DFT (LDA) run on Bi₂LaLiO₇ [I4̄m2], [100], [001] shear strain component = +1.8% finished: nearest-neighbor distance averaged over all atoms = 2.116 Å, shortest La–neighbor distance in the first coordination shell = 2.578 Å, maximum first-shell bond length around lanthanum = 2.858 Å